{"compound": "the reaction NiCl2* → NiCl* + Cl* on Ni/Si-terminated NiSi(111) precovered with 5.2 CH3 per nm²", "system": "1.16 nm² cell", "method": "RPBE//rev-vdW-DF2", "remark": "the barrier may be too high, as the path starts above the reactants' lowest state; the layer rearranges into a higher form than its reference, and a lower one may exist", "reverse activation barrier from the separately adsorbed products [eV]": 0.71, "transition-state energy relative to the gas-phase reactant [eV]": -1.13, "ΔE_a,app (covered − clean), with gas-phase reference states [eV]": 1.64}